ordered Sn0.5Ge0.25Si0.25O2 [I-4, #82]
functional: MACE-MPA-0 (machine-learned potential)
bulk modulus: 191 GPa

MnCoCu2O4 [I-4m2, #119], +1% equibiaxial strain in (001), other strain components zero
functional: GGA-PBEsol
mean distance to the nearest neighbour: 1.984 Å
shortest distance from Co to its first shell of neighbours: 1.937 Å
longest distance from Co to its first shell of neighbours: 2.072 Å

ZrSi3O8 [C2], +1.5% shear strain between [010] and [100]
functional: GGA-PBEsol
computed band gap: 5.22 eV

PbAl2HfO6 [I-42m]
functional: SevenNet-l3i5 (machine-learned potential)
formation energy: -2.56 eV per atom